Calculated properties

the gas-phase dissociative ionization e⁻ + LaEt2(NH2) → LaEt(NH2) + C2H5⁺ + 2 e⁻ was studied in PBE0-D3(BJ)//ωB97X-D3(BJ) (remark: not checked against measurements), where its 0 K thermochemical limit for the reaction equals 10.63 eV. A Ga atom (bonded to 5 O; 2.58 Å from the defect) at interstitial H (charge -1; as a hydroxyl; nearest metals Ga at 2.4 Å, Zn at 2.5 Å, Zn at 2.5 Å, Ga at 2.6 Å and Ga at 2.7 Å) in amorphous ternary oxide containing gallium and zinc in a mole ratio of 5 to 1 was studied in DFT (r2SCAN) (remark: such values missed their lab check; a learned potential made the glass; metals trap two of the electrons; includes a lasting rearrangement of the glass), where its nuclear quadrupole coupling constant C_Q of ⁷¹Ga equals -11.2 MHz and its EFG asymmetry parameter η equals 0.78. An O atom (in a molecule with no bond to the surface; bonded to H and C; donating an H bond to O) of intact adsorbed 2,2,6,6-tetramethyl-3,5-heptanedione (enol) on α-cristobalite SiO2(101) slab terminated by 2.4 Me3SiO and 2.4 OH groups per nm² of surface (surface coverage 0.61 nm⁻²) was studied in r2SCAN on r2SCAN+rVV10 geometries (remark: one of several forms of this termination), where its ground-state Bader charge of O equals -1.21 e, its Bader charge on O in the core-hole state, including the charge of the hole equals -0.73 e and its gain in QTAIM electron population of the adsorbate due to the core hole (exaggerates the charge transfer) equals 0.06. Within r2SCAN+rVV10, a shorted capacitor of polar (Pca21) Hf0.5Zr0.5O2 (001) between Mo(110) electrodes (8 cation planes thick, ordered alloy, bcc Mo strained to fit the film, abrupt single-domain model, polarization counted from cubic fluorite, with 1/2 O added and 1/2 H added for each outermost cation at its top interface, polarized away from the top interface) (remark: not checked against measurements) is found to have an internal electric field along the film normal (positive along the polarization) of -1.5 MV/cm. Within r2SCAN+rVV10//rev-vdW-DF2, the reaction CCHCHCHCC* → CCHCHCHC* + C* on Si-terminated TiSi(210) (axes b < c < a) (remark: the same calculation in rev-vdW-DF2 missed its lab check) is found to have an E_a from the adsorbed reactant of 1.29 eV. Within hybrid DFT (HSE06), the (Mg_{Al} + Y_{Al}) complex in α-Al2O3 [R-3c] (lowest-energy configuration for each charge state) (remark: not checked against measurements) is found to have a P_min (q = -1, E_F at VBM), lowest principal value of the elastic dipole tensor P_ij (P > 0 for expansion) of 18.4 eV, a median eigenvalue of P_ij for q = -1 and E_F = E_v (positive = lattice expansion) of 33.8 eV and a largest elastic dipole eigenvalue at charge -1, Fermi energy at the valence-band maximum (positive if the lattice expands) of 36.9 eV. Within DFT (PBEsol), a 2-atom Fe cluster on Si(111), with one CH3 on each top Si atom (lowest form found, unreacted with the surface) (remark: the same calculation in r2SCAN+rVV10 missed its lab check; an atom lies within the surface; the lowest form lies wholly beneath the top layer; the flat form isn't level) is found to have a formation energy per atom relative to the bulk metal of 1.21 eV and an E_bind per atom, free-atom reference (positive = stable) of 4.45 eV. Within DFT (r2SCAN), an O atom (neighbours Ga at 1.87 Å (which has 4 O), Zn at 1.91 Å (4 O), Zn at 2.02 Å (5 O); 2.56 Å from the defect) at an O vacancy with one H 2.5 Å away (charge -1; as H on metal; the missing O was bonded to 1 Ga and 3 Zn; the metals nearest to the vacant site are Ga at 1.6 Å, Zn at 1.6 Å, Zn at 1.7 Å, Zn at 2.5 Å and Ga at 3.2 Å) in amorphous ternary oxide containing gallium and zinc in a mole ratio of 1 to 5 (remark: such values missed their lab check; a learned potential made the glass; metals trap two of the electrons, and in HSE06 such forms are almost never as stable as charge +1) is found to have a ¹⁷O quadrupole coupling constant (C_Q) of 5.48 MHz and an EFG asymmetry parameter η of 0.55. diffusion of Al along the (10-12)[1-210] symmetric tilt GB in hcp Ru was studied in RPBE (remark: the same calculation in r2SCAN missed its lab check; may depend on the cell's width), where its minimum activation energy over directions, referenced to bulk diffusion equals -1.09 eV and its Q_gb,min − Q_bulk + E_seg equals -1.62 eV. Within rev-vdW-DF2 with HSE06 band edges, the P_{O} defect in Pb2ZrTiO6 [R3m] (9b site, nearest neighbors 1 Zr + 1 Ti + 1 Pb, mean bond length 2.19 Å, elemental reservoirs with Δμ = 0) (remark: an unsure finite-size correction; not checked against measurements) is found to have a formation energy for E_F in the middle of the band gap of 4.40 eV and a stable charge state q at midgap E_F of 7 e. O interstitial near the o-Hf0.5Zr0.5O2(100)/a-SiO2 interface (1.6 Å into the orthorhombic Hf0.5Zr0.5O2 from interface 2, bonded to 2 Hf + 1 O + 1 Zr at charge +2, bonded to 1 Hf + 2 Zr at charge -2) was studied in hybrid DFT (HSE06) (remark: one site in one model; shallow levels aren't counted; includes a wider rearrangement of the stack; the defect moves or rebonds away from this site; its depth differs with its charge), where its lowest-formation-energy charge state at the VBM of orthorhombic Hf0.5Zr0.5O2 equals 2 e and its lowest-energy charge state with the Fermi level at the conduction-band minimum of orthorhombic Hf0.5Zr0.5O2 equals -2 e. An O atom (bonded to 3 Ga; 3.69 Å from the defect) at an O vacancy holding one H (charge +1; as H on metal; the missing O was bonded to 3 Ga; nearest metals Ga at 1.9 Å, Ga at 2.2 Å, Ga at 2.2 Å, Ga at 3.2 Å and Ga at 3.4 Å) in amorphous Ga2O3 was studied in HSE06 on r2SCAN geometries (remark: such values missed their lab check; a learned potential made the glass), where its ¹⁷O quadrupole coupling constant (C_Q) equals 5.80 MHz.